Simulation summary

Within PBEsol ΔSCF on r²SCAN+rVV10 geometries, a surface Al atom (bonded to 9 Al, and to F of the adsorbate; 0.3 Å above the adsorbate-free surface's top heavy atom) beside reacted SF6 (split into F3S (with no bond to the surface) and 3 × F (on Al)) on Al(111) (clean surface) (surface concentration Γ = 0.91 nm⁻²) (remark: its lab check passed, but had no case like this; other products may be lower) is found to have an Al 2p3/2 BE (vs. E$_F$, one-point calibration to experiment) of 72.97 eV and a ΔE$_B$(Al 2p3/2) relative to the substrate line of 0.33 eV.